Calculated properties

formula & space group & functional & remark & Zr₃Co₂Si₃–Ti₃Co₂Si₃ mixing energy (Cmcm endmembers as reference) [meV atom⁻¹] \\
\hline
zirconium titanium cobalt silicide ZrTi₂Co₂Si₃ & Cmcm, no. 63 & r2SCAN+rVV10 & doubtful: it includes the strain energy of another functional's geometry & 11.41 \\